When an In_Bi center in Bi3InMo2O12 (bismuth indium molybdenum oxide) (space group C2/c) (Wyckoff position 4e (0, 0.16, 0.25), at the chemical potential limit most favorable to the defect) is calculated with r²SCAN with HSE06 band edges, the defect formation energy E^f for a mid-gap Fermi level is 1.08 eV.
When a N_F center in SrCaNF (space group R3m) (Δμ at the growth limit of lowest defect ΔH_f) is calculated with r²SCAN with HSE06 band edges (remark: further charges may be stable), the defect formation energy E^f for a mid-gap Fermi level is 0.90 eV.
We ran r²SCAN with HSE06 band edges on a Ta_i center in M-TbTaO4 (Δμ at the growth limit of lowest defect ΔH_f) (remark: further charges may be stable) and found that its defect formation energy E^f for a mid-gap Fermi level is 1.41 eV.
We ran r²SCAN with HSE06 band edges on a Mn_Al center in Ca3Al2N4 (calcium aluminum nitride) (space group C2/c) (Δμ at the growth limit of lowest defect ΔH_f) and found that its defect formation energy E^f for a mid-gap Fermi level is 1.10 eV.
We ran r²SCAN with HSE06 band edges on a Cl_O center in Rh2O3(II)-type In2O3 (8d site (0.15, 0.39, 0.4), growth conditions most favorable to the defect) (remark: further charges may be stable) and found that its defect formation energy E^f for a mid-gap Fermi level is 0.12 eV.
When a Ta_Ag center in AgTaO3 (silver tantalum oxide) (space group R-3c) (host decomposition products as atomic reservoirs) is calculated with r²SCAN with HSE06 band edges (remark: further charges may be stable), the defect formation energy E^f for a mid-gap Fermi level is 2.60 eV.
When a La_Ba center in BaNdGaO4 (barium neodymium gallium oxide) (space group P212121) (Δμ at the growth limit of lowest defect ΔH_f) is calculated with r²SCAN with HSE06 band edges (remark: further charges may be stable), the defect formation energy E^f for a mid-gap Fermi level is -0.06 eV.
We ran r²SCAN with HSE06 band edges on a Ba_i center in Ba3SiO5 (space group I4/mcm) (Δμ at the growth limit of lowest defect ΔH_f) (remark: further charges may be stable) and found that its defect formation energy E^f for a mid-gap Fermi level is 3.40 eV.
When a Sb_Sn center in SrSnV2O8 (strontium tin vanadium oxide) (space group C2/c) (Δμ at the growth limit of lowest defect ΔH_f) is calculated with r²SCAN with HSE06 band edges (remark: further charges may be stable), the defect formation energy E^f for a mid-gap Fermi level is -0.56 eV.
We ran r²SCAN+rVV10 with HSE06 band edges on a Mn_Sn center in Sr2SnS4 (strontium tin sulfide) (space group Ama2) (Δμ at the growth limit of lowest defect ΔH_f) (remark: further charges may be stable) and found that its defect formation energy E^f for a mid-gap Fermi level is 1.33 eV.
We ran r²SCAN with HSE06 band edges on Zn on Mg's site in Mg2ZnN2 (space group I4/mmm) (in equilibrium with the phases into which the crystal would decompose) and found that its defect formation energy E^f for a mid-gap Fermi level is 0.56 eV.
When a V_Se center in As2TeSe2 (space group C2/m) (4i site, fractional coordinates 0.14, 0, 0.97, growth regime where this defect forms most readily) is calculated with r²SCAN+rVV10 with HSE06 band edges (remark: further charges may be stable), the defect formation energy E^f for a mid-gap Fermi level is 1.18 eV.
When a Pb_Bi center in Bi7Ta3O18 (bismuth tantalum oxide) (space group P1) (1a site at x = 0.9, y = 0.7, z = 0.41, growth conditions giving the lowest defect formation energy) is calculated with r²SCAN with HSE06 band edges, the defect formation energy E^f for a mid-gap Fermi level is -0.01 eV.
We ran r²SCAN with HSE06 band edges on a Fe_Sb center in LaPdSbO6 (space group P312) (host decomposition products as atomic reservoirs) and found that its defect formation energy E^f for a mid-gap Fermi level is 0.78 eV.
We ran r²SCAN with HSE06 band edges on a Ge_B center in Zn4B6O13 (space group I-43m) (Δμ at the growth limit of lowest defect ΔH_f) and found that its defect formation energy E^f for a mid-gap Fermi level is 0.84 eV.
We ran r²SCAN with HSE06 band edges on a Nb_Hf center in Y4Hf3O12 (yttrium hafnium oxide) (space group P-1) (2i site, fractional coordinates 0.49, 0.99, 0.75, growth regime where this defect forms most readily) and found that its defect formation energy E^f for a mid-gap Fermi level is -0.54 eV.
When a Re_Ta center in B-Ta2O5 (Δμ at the growth limit of lowest defect ΔH_f) is calculated with r²SCAN with HSE06 band edges, the defect formation energy E^f for a mid-gap Fermi level is 0.15 eV.
When a Mg_Sc center in Ba3Sc4O9 (barium scandium oxide) (space group R-3m) (Wyckoff position 6c at (0, 0, 0.28), growth conditions giving the defect its lowest formation energy) is calculated with r²SCAN with HSE06 band edges, the defect formation energy E^f for a mid-gap Fermi level is -0.39 eV.
We ran r²SCAN with HSE06 band edges on a Si_Al center in LiAlSi2O6 (space group C2/c) (Δμ at the growth limit of lowest defect ΔH_f) and found that its defect formation energy E^f for a mid-gap Fermi level is 0.57 eV.
When a Ge_i center in SnGeO4 (space group I41md) (Δμ at the growth limit of lowest defect ΔH_f) is calculated with r²SCAN with HSE06 band edges (remark: further charges may be stable), the defect formation energy E^f for a mid-gap Fermi level is -0.38 eV.
When a W_Ta center in CsTaB2O6 (space group Pmn21) (Δμ at the growth limit of lowest defect ΔH_f) is calculated with r²SCAN with HSE06 band edges, the defect formation energy E^f for a mid-gap Fermi level is -0.70 eV.
When an Al_Ti center in BaTi5O11 (barium titanium oxide) (space group P21/c) (Wyckoff position 4e (0.49, 0.17, 0.07), at the chemical potential limit most favorable to the defect) is calculated with r²SCAN with HSE06 band edges (remark: further charges may be stable), the defect formation energy E^f for a mid-gap Fermi level is 0.55 eV.
When an O_N center in Sr5Ti2N6 (strontium titanium nitride) (space group C2/c) (8f (0.06, 0.48, 0.38), growth conditions giving the lowest defect formation energy) is calculated with r²SCAN with HSE06 band edges (remark: further charges may be stable), the defect formation energy E^f for a mid-gap Fermi level is 0.22 eV.
We ran r²SCAN with HSE06 band edges on O on N's site in InGa3N4 (space group P-43m) (in equilibrium with the phases into which the crystal would decompose) and found that its defect formation energy E^f for a mid-gap Fermi level is -0.18 eV.